According to optB88-vdW, Mg2Zn3CdSe4Te2 (space group P1) (remark: doubtful: it includes the strain energy of another functional's geometry) has an energy of mixing from MgZn2Se2Te and MgCd2Se2Te in the Cm structure of 0.182 meV/atom.